First-principles data

Sc₅PS₄ (space group Immm) by DFT (PBEsol) → mean atomic volume 17.3 Å³ per atom
TiGeO₄ (space group P2₁2₁2), neutral vacancy on the oxygen sublattice (next to 1 Ge and 2 Ti), periodic cell with 24 atoms by EV93 → calculated widest band gap in the vicinity of the Fermi level 1.583 eV, calculated HOMO-LUMO energy gap ΔEHL 1.583 eV
TiSnPt₂Se₈ (space group Cm), atomically thin sheet, thickness of 3 layers by HSE06+D3 → cleaving energy 0.25 J/m^2
CaCu2Si (space group R-3m) by PET-OMat-S (machine-learned potential) → E_form -0.31 eV/atom
Sc4AsSbBi2 (space group P2/m), Sn substituting for Bi (site 1 of 2), 1 in 8 by SOGGA → near-Fermi-level density of states (DOS, window half-width ≈ 0.4 eV) 0.307 states/eV per atom
HfPt2 (space group I4/mmm) by DFT (PBEsol) → compression modulus 215 GPa
TiP₂O₆F₂ (space group P3̄), atomically thin sheet, thickness of 2 layers by DFT-LDA → conduction band minimum below the vacuum level 5.42 eV
wurtzite GaAs (space group P63mc), Ag substituting for Ga, 1 in 18 by OFR2 (remark: doubtful: it includes the strain energy of another functional's geometry) → ΔE_sub 2.03 eV
MgV₂Se₄ (space group C2/m), (0 1 0) surface plane, d_slab = 8.5 Å by DFT (PBEsol) → near-Fermi-level density of states (DOS, window half-width ≈ 0.2 eV) 0.572 states/eV per atom
ordered Ga₂.₅Al₁.₅N₃As (space group P3m1) by r2SCAN+SOC → near-Fermi-level density of states (DOS, window half-width ≈ 0.4 eV) 0.090 states/eV per atom
Zr₄MoIn₃ (space group P4/mmm) by DFT (PBEsol) → near-Fermi-level density of states (DOS, window half-width ≈ 0.4 eV) 0.646 states/eV per atom
BaMnS₂O₈ (space group P321), neutral vacancy on the oxygen sublattice (3-fold site), 36-atom supercell, elemental reference states by r2SCAN+rVV10 (remark: doubtful: it includes the strain energy of another functional's geometry) → formation energy E_f 2.95 eV